Task: estimate the r2SCAN+rVV10 result for CsHgBr2Cl (P4/mmm).
Answer: shear modulus 13 GPa and Young's modulus (Y) 34 GPa